Simulation summary

With DFT (LDA), we obtain for PbRhF6 (R-3) a net magnetization of 0.1 μB/atom.